At the DD-PBE0 on HSE06 geometries level, Y on Al's site next to interstitial N in wurtzite AlN in P63mc (charge +1, spin 1, about C1 symmetry, nucleus: Al with 4 N at 1.84 to 1.88 Å, 2.75 Å from the atom with the most spin) shows a ²⁷Al quadrupolar coupling constant of 13.4 MHz and a Voronoi spin population of the atom of 0.041 electrons.